Task: estimate the r2SCAN meta-GGA result for the (20-21) surface of DyCuIn (P-62m).
Answer: surface energy 1.29 J/m2

Q: What does r2SCAN meta-GGA give for the (102) face of ordered Ba₀.₅Ca₀.₅TiO₃ (Amm2) (remark: may be polar)?
A: The surface energy is 2.42 J/m2.